MoVGeSi$_{3}$ (Amm2) | GGA-PBEsol | density of electronic states g(E) within roughly 0.2 eV on either side of the Fermi level 0.358 states/eV per atom
Ru$_{2}$Si (P6$_{3}$/mmc), 16 GPa | rSCAN | density of electronic states g(E) within roughly 0.2 eV on either side of the Fermi level 1.169 states/eV per atom
PbSn$_{2}$Si (R3m), under uniaxial strain of +1% in the [0001] direction | r2SCAN meta-GGA | density of electronic states g(E) within roughly 0.2 eV on either side of the Fermi level 0.095 states/eV per atom | strain energy E$_{s}$ 0.806 meV/atom | applied uniaxial stress (σ > 0 for tension) 0.784 GPa
Os$_{3}$LuB$_{2}$ (P6/mmm) | GGA-PBE | density of electronic states g(E) within roughly 0.2 eV on either side of the Fermi level 0.520 states/eV per atom
Ni$_{2}$GeSi (P2$_{1}$/m), under uniaxial strain of -2.4% in the [100] direction | GGA-PBEsol | density of electronic states g(E) within roughly 0.2 eV on either side of the Fermi level 0.286 states/eV per atom | applied uniaxial stress (σ > 0 for tension) -3.714 GPa
Mn$_{2}$Se$_{3}$ (R$\bar{3}$c), at the lattice parameters of Mn$_{2}$S$_{3}$ | AM05 | density of electronic states g(E) within roughly 0.2 eV on either side of the Fermi level 0.701 states/eV per atom | largest on-site spin moment 1.355 μB
FeCl2 (R-3m), +0.75% biaxial strain in the (0001) plane | vdW-DF2 | density of electronic states g(E) within roughly 0.2 eV on either side of the Fermi level 1.145 states/eV per atom | Fermi velocity averaged over the Fermi surface 1.018 10⁵ m/s | spin polarization around the Fermi energy -100 % | largest on-site spin moment 3.567 μB; vs observed: unstrained FeCl2 (hexagonal, R-3m): ordered moment 4.4 μB (for Fe, neutron diffraction)
Nb2MoCN2 (P-6m2) | SCAN | density of electronic states g(E) within roughly 0.2 eV on either side of the Fermi level 0.285 states/eV per atom
MoWO$_{5}$ (I4mm) | GGA-PBEsol | density of electronic states g(E) within roughly 0.2 eV on either side of the Fermi level 0.396 states/eV per atom
IrTaBa$_{2}$O$_{6}$ (P4/mmm), +3% equibiaxial strain in (001) | r2SCAN meta-GGA | density of electronic states g(E) within roughly 0.2 eV on either side of the Fermi level 0.174 states/eV per atom | strain energy E$_{s}$ 28.04 meV/atom | direction-averaged in-plane stress σ$_{ip}$ (positive for tension) 10.61 GPa
alpha-Ti, +2.25% [0001] uniaxial strain, lateral dimensions fixed | DFT-LDA | density of electronic states g(E) within roughly 0.2 eV on either side of the Fermi level 1.088 states/eV per atom | Fermi velocity averaged over the Fermi surface 2.721 10⁵ m/s | strain energy E$_{s}$ 5.258 meV/atom | applied uniaxial stress (σ > 0 for tension) 4.267 GPa
In$_{4}$C$_{2}$Ge (R3m) | r²SCAN+rVV10 (remark: doubtful: the k-mesh, or the interpolation on it, may be too coarse) | density of electronic states g(E) within roughly 0.2 eV on either side of the Fermi level 0.268 states/eV per atom
theta-TaN (P$\bar{6}$m2), -1.5% equibiaxial strain in (0001) | GGA-PBEsol | density of electronic states g(E) within roughly 0.2 eV on either side of the Fermi level 0.033 states/eV per atom | strain energy E$_{s}$ 13.05 meV/atom | direction-averaged in-plane stress σ$_{ip}$ (positive for tension) -13.21 GPa
SiTi (I$\bar{4}$m2), at the lattice parameters of SiGa | WC | density of electronic states g(E) within roughly 0.2 eV on either side of the Fermi level 0.417 states/eV per atom | Fermi velocity averaged over the Fermi surface 3.809 10⁵ m/s
CoLa$_{2}$GeO$_{6}$ (P4/mmm) | GGA-PBEsol | density of electronic states g(E) within roughly 0.2 eV on either side of the Fermi level 0.270 states/eV per atom | spin polarization around the Fermi energy -69.62 % | largest on-site spin moment 1.327 μB
Pt$_{2}$Si (P$\bar{6}$2m) | r²SCAN+rVV10 | density of electronic states g(E) within roughly 0.2 eV on either side of the Fermi level 0.192 states/eV per atom